Computed values

At the r²SCAN level, RhTi₆S₁₂ [C2/m, No. 12] shows a R at λ = 450 nm of 35 %, a R at λ = 550 nm of 35 %, a R at λ = 633 nm of 39 % and a R at λ = 650 nm of 41 %.